Computed values

Within r²SCAN, BaAuGa2Si in Imm2, orthorhombic is found to have a mean Bader charge (Ba) of 1.24 e, a mean Bader charge (Au) of -0.94 e, a mean Bader charge (Ga) of 0.00 e and a mean Bader charge (Si) of -0.30 e.